Within r2SCAN+rVV10, InAs (110)/Na2Se (111) is found to have a work of separation (WoS) of 0.306 J m⁻², a minimum distance across the interface d_min of 2.79 Å and an interface dipole (ID) of 1.38 eV.